DFT results

With r2SCAN, we obtain for orthorhombic SrCaZn2 (Amm2, orthorhombic) a width of the hyperbolic frequency range of 0.00 eV and an average interband contribution to Im(ε) in the 800–2500 nm range of 29.